zircon-type hafnium silicate, nearest-neighbor V_O–V_O pair, charge +2, atom: Si with 2 O at 1.61 Å, 1.6 Å from the defect / r2SCAN ΔSCF (remark: such values missed their lab check; the frozen core may make Si's shifts 10 to 20% too large) / ΔBE(Si 2p) vs. defect-free bulk: 0.37 eV / initial-state contribution to the Si 2p core-level shift relative to the perfect crystal: 0.81 eV / ΔE_B(Si 2p) due to final-state effects (vs. the pristine host): -0.44 eV
amorphous Al2O3/amorphous SiO2 heterostructure, Si atom (bonded to 3 O at 1.63 to 1.67 Å and 1 Si at 2.37 Å; 1.4 Å from the defect's centre; 2.5 Å into the amorphous SiO2 from the interface) at an O vacancy (charge 0; 3.1 Å into the amorphous SiO2 from the interface) in a stack / r2SCAN ΔSCF on HSE06 geometries (remark: atoms' shifts narrowly missed their lab check; one small model of the interface; the frozen core made Si's shifts 12% too large in test molecules) / Si 2p core-level shift relative to the same atom in the defect-free structure: -0.69 eV
β-silicon nitride (P6_3/m), nearest-neighbor Mg_Si–Si_N pair, charge -1, on the N site with 3 Si at 1.73 Å, atom: Si with 2 N at 2.11 to 2.71 Å, 2 Si at 2.18 to 2.19 Å and 1 Mg at 2.50 Å, part of the defect / PBEsol ΔSCF on r2SCAN geometries (remark: such values missed their lab check; the frozen core may make Si's shifts 10 to 20% too large) / ΔBE(Si 2p) vs. defect-free bulk: -3.91 eV
(001) silicon with Hf0.5Zr0.5O2 over an interlayer of SiO2, Si atom (bonded to 4 O at 1.60 to 1.70 Å; 2.3 Å from the defect's centre; 2.4 Å into the amorphous SiO2 from the Si/SiO2 interface at the channel's lower face) at interstitial H (charge +1; 2.8 Å into the amorphous SiO2 from the SiO2/Hf0.5Zr0.5O2 interface nearest the channel's lower face) in a stack / r2SCAN ΔSCF on HSE06 geometries (remark: atoms' shifts narrowly missed their lab check; one small model of the interface; the frozen core made Si's shifts 12% too large in test molecules) / Si 2p core-level shift relative to the same atom in the defect-free structure: 0.95 eV
pseudomorphic Si0.5Ge0.5 layer on the Si(001) substrate, Si atom (bonded to 1 H at 1.65 Å, 3 Si at 2.32 to 2.34 Å and 1 Ge at 2.58 Å; bonded to the added H; 6.6 Å into the Si0.5Ge0.5 from the interface) at interstitial H (charge -1; 7.5 Å into the Si0.5Ge0.5 from the interface) in a stack / HSE06 ΔSCF (remark: atoms' shifts narrowly missed their lab check; one small model of the interface; the frozen core made Si's shifts 12% too large in test molecules) / Si 2p core-level shift relative to the mean binding energy inside defect-free Si0.5Ge0.5: -0.46 eV
4H-silicon carbide (P6_3mc), Pd_Si defect, 4H polytype, charge +2, on the Si site with 4 C at 1.89 to 1.90 Å, atom: Si with 4 C at 1.87 to 1.90 Å, 3.1 Å from the defect / HSE06 ΔSCF on r2SCAN geometries (remark: such values missed their lab check; the frozen core may make Si's shifts 10 to 20% too large) / Si 2p BE shift referenced to the same crystallographic site in the pristine host: 0.79 eV / ΔE_B(Si 2p) relative to the perfect-crystal Si site average: 0.81 eV
SiO2/Si(001) stack (structure 2), Si atom (bonded to 3 O at 1.61 to 1.65 Å and 1 Si at 2.49 Å; 1.2 Å from the defect's centre; 5.6 Å into the amorphous SiO2 from the other interface) at an O vacancy (charge 0; 5.2 Å into the amorphous SiO2 from the interface) in a stack / PBEsol ΔSCF on HSE06 geometries (remark: atoms' shifts narrowly missed their lab check; one small model of the interface; the frozen core made Si's shifts 12% too large in test molecules; includes this model's interface dipole) / ΔBE(Si 2p) vs. the interior mean of defect-free Si: 3.38 eV / initial-state component of the Si 2p binding-energy shift, referenced to the average peak position inside the pristine silicon: 1.50 eV / total minus initial-state Si 2p binding energy shift, both relative to the interior average of the defect-free Si: 1.88 eV
4H-SiC substrate with its polar faces covered by nitrided SiO2, Si atom (bonded to 2 O at 1.65 to 1.66 Å, 1 C at 2.07 Å and 1 Si at 2.46 Å; 1.4 Å from the defect's centre; 1.5 Å into the amorphous SiO2 from the interface at the C face (000-1) of 4H-SiC) at an O vacancy (charge 0; 2.3 Å into the amorphous SiO2 from the interface at the C face (000-1) of 4H-SiC) in a stack / PBEsol ΔSCF on HSE06 geometries (remark: atoms' shifts narrowly missed their lab check; one small model of the interface; the frozen core made Si's shifts 12% too large in test molecules; includes this model's interface dipole) / Si 2p core-level shift (CLS) referenced to the average binding energy inside the 4H-SiC with the defect absent: 1.65 eV / Si 2p binding energy shift due to initial-state effects, relative to the line averaged over the 4H-SiC interior before the defect is introduced: 1.21 eV / Si 2p binding energy shift due to final-state effects, relative to the average inside the 4H-SiC with the defect absent: 0.44 eV
Si(001) with an overlayer of Si3N4, Si atom (bonded to 4 N at 1.68 to 1.79 Å; 2.3 Å from the defect's centre; 1.0 Å into the amorphous Si3N4 from the interface) at interstitial H (charge +1; 0.4 Å into the Si from the interface) in a stack / PBEsol ΔSCF on HSE06 geometries (remark: atoms' shifts narrowly missed their lab check; one small model of the interface; the frozen core made Si's shifts 12% too large in test molecules; includes this model's interface dipole) / ΔBE(Si 2p) vs. the interior mean of defect-free Si: 2.51 eV / initial-state component of the Si 2p binding-energy shift, referenced to the average peak position inside the pristine silicon: 1.28 eV / total minus initial-state Si 2p binding energy shift, both relative to the interior average of the defect-free Si: 1.23 eV
HfO2/SiO2 on Si0.5Ge0.5(001) strained to Si, Si atom (bonded to 1 O at 1.65 Å, 2 Ge at 2.39 to 2.42 Å and 1 Si at 2.48 Å; 1.3 Å from the defect's centre; 0.4 Å into the Si0.5Ge0.5 from the Si0.5Ge0.5/SiO2 interface at the channel's upper face) at an O vacancy (charge 0; 0.1 Å into the amorphous SiO2 from the Si0.5Ge0.5/SiO2 interface at the channel's upper face) in a stack / r2SCAN ΔSCF on HSE06 geometries (remark: atoms' shifts narrowly missed their lab check; one small model of the interface; the alloy is an ordered stand-in; the frozen core made Si's shifts 12% too large in test molecules) / Si 2p core-level shift relative to the mean binding energy inside defect-free Si0.5Ge0.5: 1.11 eV
Si(001) with an overlayer of HfO2, Si atom (bonded to 1 O at 1.64 Å and 3 Si at 2.33 to 2.42 Å; bonded to the added O; 0.7 Å into the Si from the interface) at a Si dangling bond (backed by three Si) with added OH (charge 0; 0.5 Å into the amorphous HfO2 from the interface) in a stack / HSE06 ΔSCF (remark: atoms' shifts narrowly missed their lab check; one small model of the interface; the frozen core made Si's shifts 12% too large in test molecules) / Si 2p core-level shift relative to the same atom in the defect-free structure: 0.58 eV
monoclinic ZrO2 (P21/c), F on O's site next to Si on Zr's site, charge -1, on the O site with 4 Zr at 2.15 to 2.27 Å, atom: Si with 3 O at 1.74 to 1.79 Å, part of the defect / r2SCAN ΔSCF (remark: such values missed their lab check; the frozen core may make Si's shifts 10 to 20% too large) / Si 2p core-level binding energy shift relative to substitutional Si on the Zr site in charge state 0: -3.07 eV / initial-state contribution to the Si 2p core-level shift relative to substitutional Si on the Zr site in charge state 0: -2.67 eV / final-state contribution to the Si 2p core-level shift relative to Si on the Zr site in charge state 0: -0.40 eV